Computed values

the gas-phase reaction ZrCl3(NiPr2) → ZrCl3(NHiPr) + propene was studied in ωB97M-V//PBE0-D3(BJ) (remark: not checked against measurements), where its reaction enthalpy at 298 K equals 80.5 kJ/mol, its Gibbs energy of reaction at 298 K and 1 bar equals 22 kJ/mol, its Gibbs energy of reaction at 500 K and 1 bar equals -19 kJ/mol and its Gibbs energy of reaction at 700 K and 1 bar equals -59 kJ/mol. substitutional Ti on the Zr site in the TiN(001)/m-ZrO2(010)/TiN(001) MIM stack, O-rich by 5.5 per nm² (10.7 Å from the electrode's outer plane at interface 1, in the monoclinic ZrO2, at a site bonded to 7 O, 9.2×10¹³ per cm²) was studied in LAK (remark: one site in one model), where its charge state at the electrode's Fermi level equals 0.00 e, its number of Bader electrons that the electrode gains from the defect equals -0.01 and its Bader charge of the Ti atom equals 2.40 e.